compound; symmetry; functional; result
CeAgAs2; P4/nmm; r2SCAN+rVV10; theoretical energy band gap 0.00 eV
Ga₂La₅Sb₂; No. 64; r²SCAN; average energy of a set of vacancies 1.18 eV